At the r2SCAN and HSE06 level, CuGd3SiS7 (space group P63) shows an electronic permittivity of 6.50, an ionic permittivity of 8.57, a refractive index of 2.55, a birefringence of 0.053, a reflectance below the gap of 0.191 and an electronic polarisability of 38.1 Å³ per formula unit.
According to r2SCAN, potassium sodalite (Al3K4Si3O12Cl) has an electronic permittivity of 2.20, an ionic permittivity of 2.23, a refractive index of 1.48, a birefringence of 0.000, a reflectance below the gap of 0.038 and an electronic polarisability of 27.3 Å³ per formula unit.
According to HSE06, FeCoLaSrO6 (space group Cm) has an electronic permittivity of 9.76, a refractive index of 3.12, a birefringence of 0.024, a reflectance below the gap of 0.265 and an electronic polarisability of 20.3 Å³ per formula unit.
At the HSE06 level, TlAs2O6 (space group P-31m) shows an electronic permittivity of 3.91, a refractive index of 1.98, a birefringence of 0.033, a reflectance below the gap of 0.108 and an electronic polarisability of 13.5 Å³ per formula unit.
At the r2SCAN and HSE06 level, RuBiF6 (space group R-3) shows an electronic permittivity of 2.92, an ionic permittivity of 6.30, a refractive index of 1.71, a birefringence of 0.046, a reflectance below the gap of 0.068 and an electronic polarisability of 11.2 Å³ per formula unit.
According to HSE06, HgCdTeS (space group R3m) has an electronic permittivity of 8.61, a refractive index of 2.94, a birefringence of 0.272, a reflectance below the gap of 0.242 and an electronic polarisability of 20.4 Å³ per formula unit.
According to r2SCAN and r2SCAN+rVV10, Cd4TeSe3 (space group Pmm2) has an electronic permittivity of 6.85, an ionic permittivity of 3.33, a refractive index of 2.62, a birefringence of 0.008, a reflectance below the gap of 0.200 and an electronic polarisability of 37.7 Å³ per formula unit.
At the HSE06 level, TlCuHfSe3 (space group Cmcm) shows an electronic permittivity of 9.38, a refractive index of 3.06, a birefringence of 0.372, a reflectance below the gap of 0.258 and an electronic polarisability of 25.2 Å³ per formula unit.
According to r2SCAN and r2SCAN+rVV10, anti-PbCl2-type dirubidium sulfide has an electronic permittivity of 3.32, an ionic permittivity of 4.63, a refractive index of 1.82, a birefringence of 0.015, a reflectance below the gap of 0.085 and an electronic polarisability of 10.6 Å³ per formula unit.
According to HSE06, ScInS3 (space group Cmc21) has an electronic permittivity of 5.76, a refractive index of 2.40, a birefringence of 0.354, a reflectance below the gap of 0.170 and an electronic polarisability of 17.1 Å³ per formula unit.
At the HSE06 level, IrPS (space group P213) shows an electronic permittivity of 11.9, a refractive index of 3.45, a birefringence of 0.000, a reflectance below the gap of 0.303 and an electronic polarisability of 8.52 Å³ per formula unit.
According to HSE06, Ag4MnSb2S6 (space group P21/c) has an electronic permittivity of 7.77, a refractive index of 2.79, a birefringence of 0.045, a reflectance below the gap of 0.223 and an electronic polarisability of 46.7 Å³ per formula unit.
At the HSE06 level, BaNi2P2O8 (space group R-3) shows an electronic permittivity of 3.07, a refractive index of 1.75, a birefringence of 0.036, a reflectance below the gap of 0.075 and an electronic polarisability of 15.2 Å³ per formula unit.
At the r2SCAN+U and HSE06 level, VCo4NiS8 (space group R3m) shows an electronic permittivity of 12.6, an ionic permittivity of 1.79, a refractive index of 3.55, a birefringence of 0.132, a reflectance below the gap of 0.314 and an electronic polarisability of 42.2 Å³ per formula unit.
At the HSE06 level, SnCr2MgSe6 (space group R3) shows an electronic permittivity of 11.6, a refractive index of 3.41, a birefringence of 0.067, a reflectance below the gap of 0.299 and an electronic polarisability of 41.3 Å³ per formula unit.
At the HSE06 level, Pd2MnO6 (space group P-31m) shows an electronic permittivity of 7.83, a refractive index of 2.80, a birefringence of 1.329, a reflectance below the gap of 0.224 and an electronic polarisability of 16.3 Å³ per formula unit.
According to r2SCAN, LaLi3As2 (space group P-3m1) has an electronic permittivity of 10.7, an ionic permittivity of 16.6, a refractive index of 3.27, a birefringence of 0.008, a reflectance below the gap of 0.283 and an electronic polarisability of 21.1 Å³ per formula unit.
According to r2SCAN+U and HSE06, VCu2Ba2F12 (space group P-1) has an electronic permittivity of 2.52, an ionic permittivity of 7.78, a refractive index of 1.59, a birefringence of 0.029, a reflectance below the gap of 0.051 and an electronic polarisability of 18.4 Å³ per formula unit.
At the r2SCAN and r2SCAN+rVV10 level, SnPt2S6 (space group C2/m) shows an electronic permittivity of 9.57, an ionic permittivity of 2.83, a refractive index of 3.09, a birefringence of 0.978, a reflectance below the gap of 0.261 and an electronic polarisability of 32.9 Å³ per formula unit.
At the r2SCAN level, Al2Ca5Si2N8 (space group Pbcn) shows an electronic permittivity of 4.77, an ionic permittivity of 11.4, a refractive index of 2.18, a birefringence of 0.036, a reflectance below the gap of 0.138 and an electronic polarisability of 29.1 Å³ per formula unit.
At the HSE06 level, CrIn2F8 (space group C2/m) shows an electronic permittivity of 2.32, a refractive index of 1.52, a birefringence of 0.043, a reflectance below the gap of 0.043 and an electronic polarisability of 10.7 Å³ per formula unit.
According to HSE06, Sn2MnZnO6 (space group R3) has an electronic permittivity of 4.00, a refractive index of 2.00, a birefringence of 0.070, a reflectance below the gap of 0.111 and an electronic polarisability of 14.0 Å³ per formula unit.
According to HSE06, FeNi2BiO6 (space group R3) has an electronic permittivity of 5.78, a refractive index of 2.41, a birefringence of 0.052, a reflectance below the gap of 0.170 and an electronic polarisability of 16.1 Å³ per formula unit.
At the HSE06 level, orthoenstatite-type magnesium metagermanate shows an electronic permittivity of 2.99, a refractive index of 1.73, a birefringence of 0.016, a reflectance below the gap of 0.071 and an electronic polarisability of 5.37 Å³ per formula unit. In experiments on MgGeO3 (phase not stated), the refractive index is 1.755 (at 589 nm, middle principal value).